Simulation summary

## amorphous HfO2 surface with an OH density of 6.7 nm⁻², H2O adsorbed on a full inhibitor layer of butyltrihydroxysilane (bound by Si(nBu)(OH)3 + OH* → SiC4H11O3* + H2O; 4.2 per nm²), 1.19 nm² cell
HSE06-D3(BJ)//r2SCAN+rVV10 results
remark: r2SCAN+rVV10 missed its lab check on layers' densities and losses; one patch of a glass that a learned potential made; the reference surface relaxed to a lower form
molecular adsorption energy (negative if bound): -0.75 eV